Computed values

ordered Pb2SnSe0.5S0.5Te2 in #5 was studied in optPBE-vdW (remark: doubtful: the cell and its end members may not have kept one structure), where its alloy formation enthalpy from the Imm2 parent compounds Pb2SnSeTe2 and Pb2SnSTe2 equals 0.114 meV per atom.